Calculated properties

CrRh7 (Fm-3m), Mo substituting for Cr, 1 in 4 by DFT-PBEsol → electronic density of states near the Fermi level (within about 0.4 eV) 1.163 states/eV per atom, spin polarization near the Fermi level 13.78 %, largest atomic spin magnetic moment 2.220 μB
HfIr3 (Pm-3m) by OFR2 (remark: doubtful) → electronic density of states near the Fermi level (within about 0.4 eV) 0.708 states/eV per atom